LDA on PBEsol geometries gives random vacancies on the Ta sublattice of tantalum nitride (TaN) (P-6m2) (c = 5.9/100 per lattice site, or 12% relative to Ta sites only) a N(E_F) of 0.21 states/(eV atom).